| Compound | System | Functional | Remark | Position of the +1/0 charge transition level relative to the valence-band maximum of 4H-SiC [eV] | Position of the 0/-1 charge transition level relative to the valence-band maximum of 4H-SiC [eV] |
|---|---|---|---|---|---|
| C_Si + H near the 4H-SiC/SiO2 interface (polar faces) | Si-face (0001) 4H-SiC under study at interface 1 with SiO2, defect depth 5.8 Å in the 4H-SiC | DFT-r2SCAN | one site in one model; the passivant doesn't stay bonded at the defect; the same calculation in HSE06 missed its lab check | 1.12 | 2.39 |